* amorphous ternary oxide containing gallium and zinc in a mole ratio of 2 to 1, O atom (neighbours Ga at 1.91 Å (which has 4 O), Ga at 1.97 Å (4 O), Ga at 2.09 Å (5 O), Zn at 2.25 Å (4 O); 2.0 Å from the defect) at an O vacancy (charge +2; the missing O was bonded to 2 Ga and 1 Zn; nearest metals Zn at 1.9 Å, Ga at 1.9 Å, Ga at 3.0 Å, Zn at 3.3 Å and Ga at 3.5 Å), broadening of 1 eV, energy axis shifted so the ZnO peak matches experiment: LAK with a full core hole on r²SCAN geometries (remark: not checked against measurements; a learned potential made the glass) O K-edge XANES peak height (absolute cross section, peak 1 of 2) 1.31 Mb, oxygen K-edge photoabsorption cross section at peak 2 of 2 0.64 Mb
* amorphous indium gallium zinc oxide with an atomic ratio of In:Ga:Zn = 2:3:1, O atom (neighbours Ga at 2.01 Å (which has 5 O), In at 2.04 Å (5 O), Ga at 2.08 Å (5 O), Ga at 2.18 Å (5 O)), defect-free, melt-quenched sample 1, broadened by 1 eV, energy scale aligned to the experimental peak of ZnO: r²SCAN with half a core hole (remark: not checked against measurements; a learned potential made the glass) O K-edge XANES peak height (absolute cross section, peak 1 of 4) 1.25 Mb, oxygen K-edge photoabsorption cross section at peak 2 of 4 0.76 Mb, σ_abs at the 3rd of 4 O K-edge peaks 0.78 Mb, oxygen K-edge X-ray absorption cross section at peak 4 of 4 0.70 Mb
* amorphous InGaZnO4 (cooled at 270 K/ps), mean spectrum of 8 random O atoms, defect-free, quenched sample 5, 1 eV broadening, energy scale calibrated to ZnO's measured peak: r²SCAN with a full core hole (remark: not checked against measurements; a learned potential made the glass) O K-edge XANES peak height (absolute cross section, peak 1 of 2) 1.00 Mb, oxygen K-edge photoabsorption cross section at peak 2 of 2 0.67 Mb
* amorphous ternary oxide containing indium and zinc in a mole ratio of 2 to 1, O atom (neighbours In at 2.15 Å (which has 6 O), In at 2.17 Å (5 O), In at 2.28 Å (6 O), In at 2.37 Å (5 O); 2.5 Å from the defect) at an O vacancy (charge +2; the missing O was bonded to 3 In; nearest metals In at 2.3 Å, In at 2.7 Å, In at 2.8 Å, Zn at 2.9 Å and Zn at 3.0 Å), broadening of 1 eV, energy axis shifted so the ZnO peak matches experiment: r²SCAN with half a core hole (remark: not checked against measurements; a learned potential made the glass; includes a lasting rearrangement of the glass) O K-edge XANES peak height (absolute cross section, peak 1 of 3) 1.10 Mb, oxygen K-edge photoabsorption cross section at peak 2 of 3 0.72 Mb, σ_abs at the 3rd of 3 O K-edge peaks 0.96 Mb
* amorphous ternary oxide containing gallium and zinc in a mole ratio of 1 to 1, O atom (neighbours Ga at 1.82 Å (which has 4 O), Ga at 1.83 Å (4 O), Zn at 1.96 Å (4 O)), defect-free, melt-quenched sample 3, broadened by 1 eV, energy scale aligned to the experimental peak of ZnO: r²SCAN with a full core hole (remark: not checked against measurements; a learned potential made the glass) O K-edge peak absorption cross section (single peak) 1.24 Mb
* amorphous indium gallium zinc oxide with an atomic ratio of In:Ga:Zn = 3:2:1, O atom (neighbours Ga at 1.86 Å (which has 4 O), In at 2.24 Å (5 O), In at 2.26 Å (7 O), In at 2.32 Å (5 O)), defect-free, melt-quenched sample 6, broadened by 1 eV, energy scale aligned to the experimental peak of ZnO: LAK with a full core hole on r²SCAN geometries (remark: not checked against measurements; a learned potential made the glass) O K-edge XANES peak height (absolute cross section, peak 1 of 3) 1.01 Mb, oxygen K-edge photoabsorption cross section at peak 2 of 3 0.65 Mb, σ_abs at the 3rd of 3 O K-edge peaks 0.74 Mb
* amorphous indium gallium zinc oxide with an atomic ratio of In:Ga:Zn = 5:1:6, O atom (neighbours In at 2.09 Å (which has 5 O), Zn at 2.09 Å (5 O), In at 2.15 Å (6 O), In at 2.20 Å (6 O)), defect-free, melt-quenched sample 7, broadened by 1 eV, energy scale aligned to the experimental peak of ZnO: r²SCAN with a full core hole (remark: not checked against measurements; a learned potential made the glass) O K-edge XANES peak height (absolute cross section, peak 1 of 3) 0.64 Mb, oxygen K-edge photoabsorption cross section at peak 2 of 3 0.79 Mb, σ_abs at the 3rd of 3 O K-edge peaks 0.84 Mb
* amorphous ternary oxide containing indium and gallium in a mole ratio of 2 to 1, mean spectrum of 8 random O atoms, defect-free, melt-quenched sample 8, broadened by 1 eV, energy scale aligned to the experimental peak of ZnO: LAK with a full core hole on r²SCAN geometries (remark: not checked against measurements; a learned potential made the glass) O K-edge peak absorption cross section (single peak) 0.98 Mb